First-principles data

lanthanum scandium oxide (La3Sc5O12) (Pm, #6) | HSE06 hybrid DFT | calculated smallest direct band-gap energy Eg,dir 5.81 eV | calculated fundamental gap including spin–orbit effects 5.80 eV | density ρ 5.40 g/cm³ | E_hull (compound itself excluded from the hull) 59 meV/atom
manganese beryllium phosphide (MnBe2P2) (P42/nmc, #137) | HSE06 hybrid DFT | calculated smallest direct band-gap energy Eg,dir 1.49 eV
tin germanide (SnGe4) (I41/a, #88) | HSE06 hybrid DFT | calculated smallest direct band-gap energy Eg,dir 0.44 eV | calculated fundamental gap including spin–orbit effects 0.31 eV
Hf3O5(TeO3) (P-3, #147) | HSE06 hybrid DFT | calculated smallest direct band-gap energy Eg,dir 6.06 eV